When a neutral Cu-on-Au antisite defect (next to 1 Au, 1 Cu and 6 Sn) in CoAu2CuSn4 (P3m1) (32-atom cell) is calculated with DFT-r2SCAN, the mean outward shift of the defect site's first shell of neighbours is -0.088 Å and the largest shift of a host atom is 0.117 Å.

We ran TASK on a neutral Sn-on-Tl antisite in TlSnCl3 (R3c) (30-atom cell) and found that its calculated gap between filled and empty levels is 1.646 eV.

We ran DFT-r2SCAN on a MgYPt2Si2(11-20) slab (P-3m1) (10.5 Å film) and found that its density of states within about 0.2 eV of the Fermi level is 0.487 states/eV per atom.

We ran DFT-HSE06 on a LaCuS2(11-20) slab (P3m1) (8.1 Å film) and found that its surface energy is 0.5 J/m².